First-principles data

compound & case & theory & remark & result \\
\hline
H3PO4-mediated Si–O bond hydrolysis in Si(OH)3–OSi(OH)F2 (SiO2 cluster model) in water & 3 extra explicit H2O, [etchant] = 1 M, associative pathway & ωB97M-V/C-PCM//B3LYP-D4 & this method missed its lab check; the change with temperature is unreliable & decadic logarithm of the Eyring–Polanyi rate per bond in s⁻¹ at 80 °C with etchant at 1 mol dm⁻³ -0.4; decadic logarithm of the Eyring–Polanyi rate per bond in s⁻¹ at 160 °C with etchant at 1 mol dm⁻³ -0.3 \\
Ga–Sb hydrolysis (cluster: GaCl2(H2O)-SbH2, model for: GaSb, reagent and solvent: water) & extra explicit H2O: 3, medium: pure water, reaction: hydrolysis & PBE0-D3(BJ)/SMD//B3LYP-D4 & this method missed its lab check; the change with temperature is unreliable; the metal has fewer neighbors than in many solids, so may react far more easily than its film; the metal may hold too few waters; ωB97M-V's barriers on metals are below measured ones & log₁₀(k_TST/s⁻¹) per bond (pure H₂O, 80 °C) -0.4; log₁₀(k_TST/s⁻¹) per bond (pure H₂O, 160 °C) 0.6 \\
aqueous cleavage of the Si-O bond of Si(OH)F2-OH by OH⁻ & 3 extra explicit H2O, [etchant] = 1 M, associative pathway & PBE0-D3(BJ)/SMD//B3LYP-D4 & this method missed its lab check; the change with temperature is unreliable & decadic logarithm of the Eyring–Polanyi rate per bond in s⁻¹ at 80 °C with etchant at 1 mol dm⁻³ 3.0 \\
neutral aqueous hydrolysis of SiCl(OH)2-Cl at the Si–Cl bond & associative pathway in pure water, 3 extra explicit H2O & ωB97M-V/C-PCM//B3LYP-D4 & this method missed its lab check; the change with temperature is unreliable & log₁₀(k_TST/s⁻¹) per bond (pure H₂O, 80 °C) 6.4; log₁₀(k_TST/s⁻¹) per bond (pure H₂O, 160 °C) 6.1 \\
Si–C acid hydrolysis by H3O⁺(aq) in SiC or SiCO modeled as a Si(OH)3-CH2CH2SiH3 cluster & dissociative reaction path, 1 M etchant, 3 added explicit waters & PBE0-D3(BJ)/SMD//B3LYP-D4 & this method missed its lab check; the change with temperature is unreliable; probably too high, as the hydronium must stay beside the bond & decadic logarithm of the Eyring–Polanyi rate per bond in s⁻¹ at 80 °C with etchant at 1 mol dm⁻³ -15.4; decadic logarithm of the Eyring–Polanyi rate per bond in s⁻¹ at 160 °C with etchant at 1 mol dm⁻³ -11.8 \\
Si–Si bond breaking by HF attack on Si(OH)3-SiH3 in water (cluster model for Si) & 2 extra explicit H2O, [etchant] = 1 M, associative pathway & PBE0-D3(BJ)/SMD//B3LYP-D4 & this method missed its lab check; the change with temperature is unreliable & decadic logarithm of the Eyring–Polanyi rate per bond in s⁻¹ at 80 °C with etchant at 1 mol dm⁻³ -1.2 \\
Si–H bond-breaking reaction of the model silicon cluster Si(SiH3)3-H with NH2O⁻ in water & 3 extra explicit H2O, [etchant] = 1 M, associative pathway & ωB97M-V/C-PCM//B3LYP-D4 & this method missed its lab check; the change with temperature is unreliable & decadic logarithm of the Eyring–Polanyi rate per bond in s⁻¹ at 80 °C with etchant at 1 mol dm⁻³ 0.3 \\
aqueous Si-O scission with HF2⁻ as the etching species (Si(OSiH3)(OH)2-OSiH3 cluster for SiO2) & 3 extra explicit H2O, [etchant] = 1 M, associative pathway & ωB97M-V/C-PCM//B3LYP-D4 & this method missed its lab check; the change with temperature is unreliable & decadic logarithm of the Eyring–Polanyi rate per bond in s⁻¹ at 80 °C with etchant at 1 mol dm⁻³ 3.6 \\
aqueous cleavage of the Ge-S bond of Ge(OH)3-SGeH3 (a cluster model of sulfur-passivated germanium) by HF2⁻ & 3 extra explicit H2O, [etchant] = 1 M, associative pathway & r2SCAN-D4/SMD//B3LYP-D4 & this method missed its lab check; the change with temperature is unreliable & decadic logarithm of the Eyring–Polanyi rate per bond in s⁻¹ at 80 °C with etchant at 1 mol dm⁻³ 3.8 \\
reaction of HF with Sn(OH)3–OSn(OH)3 (model compound for SnO2) that cleaves the Sn–O linkage in aqueous solution & 1 further explicit water, etchant at 1 mol/L, a path on which the metal first binds the new group & ωB97M-V/C-PCM//B3LYP-D4 & this method missed its lab check; the change with temperature is unreliable; the metal has fewer neighbors than in many solids, so may react far more easily than its film; the metal may hold too few waters; ωB97M-V's barriers on metals are below measured ones; forms with a further bridge, which can be much lower, were left out & decadic logarithm of the Eyring–Polanyi rate per bond in s⁻¹ at 80 °C with etchant at 1 mol dm⁻³ 2.6 \\
aqueous cleavage of the Zn-O bond of Zn(OH)(H2O)2-OIn(OH)2(H2O) (a cluster model of an oxide of In, Ga, Zn or Sn, such as IGZO or ITO) by oxalic acid & 3 extra explicit H2O, [etchant] = 1 M, incoming ligand coordinates to the metal first & PBE0-D3(BJ)/SMD//B3LYP-D4 & this method missed its lab check; the change with temperature is unreliable; rough, as its top isn't a saddle; the metal has fewer neighbors than in many solids, so may react far more easily than its film; the metal may hold too few waters; ωB97M-V's barriers on metals are below measured ones; forms with a further bridge, which can be much lower, were left out & decadic logarithm of the Eyring–Polanyi rate per bond in s⁻¹ at 80 °C with etchant at 1 mol dm⁻³ 7.3 \\
HF-induced Si–O bond scission in Si(CH3)3–OH (low-k OSG cluster model) in water & extra explicit H2O: 3, etchant: 1 mol/L, pathway: direct, no adduct & DLPNO-CCSD(T)/CBS//B3LYP-D4 plus ωB97M-V/SMD solvation & this method missed its lab check; the change with temperature is unreliable & decadic logarithm of the Eyring–Polanyi rate per bond in s⁻¹ at 80 °C with etchant at 1 mol dm⁻³ -4.2 \\